crystal  system  functional  result
first transition state in the aqueous oxidation of the Si-Si bond of SiF3-SiH3 (a cluster model of silicon) by peracetic acid with HF  3 further explicit waters, etchant at 1 mol/L, its parts already together, multistep oxidation; at this point: Si-O forms and 3 H transfers  B3LYP-D4/C-PCM  Si-Si bond distance (bond to the leaving group) 2.336 Å; modulus of the imaginary frequency ω$_{i}$ 380 cm^-1; Si···O distance for the bond being formed 2.119 Å; ∠(incoming group···central atom–leaving group) 85 deg
transition state of the gas-phase reaction Ru(cymene) + Si(OH)3(Si(OH)3) → Ru(Si(OH)3)2(cymene)  singlet path; second reactant: a molecular model of an oxygen vacancy, which is an Si-Si bond; surface modeled: silica; cymene: p-cymene  ωB97X-D3(BJ)  breaking Si–Si bond length 2.35 Å; Mayer BO (Si-Si, breaking) 0.74; Ru-Si distance of the shorter forming bond 2.54 Å; Mayer bond order of the shorter Ru-Si bond being formed 0.60; length of the longer forming Ru–Si bond 2.58 Å; longer forming Ru-Si bond, Mayer bond order 0.34